Calculated properties

carbon, isolated sheet, +1.2% biaxial strain in its plane; PBEsol (remark: doubtful); WF: 4.4 eV
tantalum diselenide, isolated sheet; PBE; WF: 5.4 eV
CoSb₂Se₄, isolated sheet; PBE; WF: 4.4 eV
WNbS₄, isolated sheet; PBE; WF: 5.9 eV
ReSeTe, isolated sheet; PBE; WF: 3.7 eV
WPI, isolated sheet, -1.5% biaxial strain in its plane; r²SCAN (remark: doubtful); WF: 3.0 eV
WNbS₂Se₂, isolated sheet; LDA; WF: 5.9 eV
MoHfSe₂Te₂, isolated sheet; WC (remark: doubtful); WF: 5.0 eV
titanium ditelluride, isolated sheet; PBEsol; WF: 4.8 eV
CdCuAsBr, isolated sheet; PBEsol (remark: doubtful); WF: 5.2 eV
ReMoS₄, isolated sheet, -1.6% biaxial strain in its plane; PBE; WF: 4.5 eV
TaSnS3Se, sheet, +1% biaxial strain in its plane; LDA; WF: 5.7 eV
molybdenum disulfide, isolated sheet; PBE; WF: 5.8 eV
SnZrSe₄, isolated sheet, -1.5% biaxial strain in its plane; PBEsol; WF: 5.8 eV
VOCl, sheet, -2.4% biaxial strain in its plane; PBEsol; WF: 5.0 eV
SnMoSe4, sheet; r²SCAN; WF: 5.5 eV
MgGeSe₃, isolated sheet; r²SCAN (remark: doubtful); WF: 6.8 eV
SnVS₄, isolated sheet; r²SCAN; WF: 6.2 eV
lanthanum dibromide, isolated sheet, +1% biaxial strain in its plane; PBE; WF: 4.0 eV
Ti₂S₂Se, isolated sheet; PBEsol; WF: 4.7 eV
SnGeTe₄, isolated sheet; PBE; WF: 4.9 eV
TaHfS₂Te₂, isolated sheet, +0.5% biaxial strain in its plane; r²SCAN; WF: 4.7 eV
Cd₂PCl, isolated sheet, +2.4% uniaxial strain in its plane, at right angles to a shortest lattice vector; PBEsol (remark: doubtful); WF: 4.6 eV
WAsBr, sheet; LDA; WF: 4.7 eV